Simulation summary

HSE gives Ni on Sn's site in rutile SnO2 in P42/mnm (charge -2, spin 1, about D2h symmetry, nucleus: Sn with 6 O at 2.01 to 2.09 Å, 3.68 Å from the atom with the most spin, mean of 4 alike) (remark: the isotropic part lacks core polarization) an isotropic ¹¹⁹Sn hyperfine coupling a of -37.8 MHz and an axial ¹¹⁹Sn hyperfine coupling b (A∥ = a + 2b) of -1.50 MHz.